Computed values

1. water-induced Si–N bond scission in aqueous Si(OH)3-NHBH2 (a molecular model of SiBN), 3 further explicit waters, in pure water, associative path: PBE0-D3(BJ)/SMD//B3LYP-D4 (remark: this method missed its lab check; ωB97M-V's Si-N barriers are far below those from measured etch rates) Gibbs free energy barrier at 25 °C (largest rise from the reactants or any preceding minimum) 104.0 kJ/mol, log10(k_Eyring/s⁻¹) per bond at 25 °C in pure water -5.4
2. aqueous cleavage of the Si-O bond of Si(OPO(OH)2)(OSiH3)2-OSiH3 (a cluster model of SiO2) by water (helped by H3PO4), 3 further explicit waters, etchant at 1 mol/L, an alternative to the lowest path found, associative path: ωB97M-V/C-PCM//B3LYP-D4 (remark: this method missed its lab check) Gibbs free energy barrier at 25 °C (largest rise from the reactants or any preceding minimum) 47.0 kJ/mol